Calculated properties

[r²SCAN] Al3Co2Y (P6/mmm): atomic volume = 16 Å3/atom